Calculated properties

HCOO adsorbed on Ir(111) precovered with 1.9 (MeCp) per nm², 1.61 nm² cell by rev-vdW-DF2 (remark: this method missed its lab check on clean surfaces; the clean surface's cell may differ in width) -> change in adsorption energy from the clean surface (positive if weaker) 0.05 eV
H(ads) on Ru(0001) predosed with H to 7.5 atoms per nm², surface cell area 1.59 nm² by r2SCAN+rVV10//rev-vdW-DF2 (remark: the same calculation in rev-vdW-DF2 missed its lab check on clean surfaces; the clean surface's cell may differ in width) -> change in adsorption energy from the clean surface (positive if weaker) 0.07 eV
SiH3SiH2 adsorbed on Ni/Si-terminated NiSi(111) precovered with 1.9 (Cp) per nm², 1.54 nm² cell by optB88-vdW//rev-vdW-DF2 (remark: the same calculation in rev-vdW-DF2 missed its lab check on clean surfaces; the clean surface's cell may differ in width) -> change in adsorption energy from the clean surface (positive if weaker) -0.15 eV
RhCp(CO)2 adsorbed on Rh(111) precovered with 5.7 NH per nm², surface cell area 1.57 nm² by optB88-vdW//rev-vdW-DF2 (remark: the same calculation in rev-vdW-DF2 missed its lab check on clean surfaces; it may split as it lands) -> change in adsorption energy from the clean surface (positive if weaker) 0.69 eV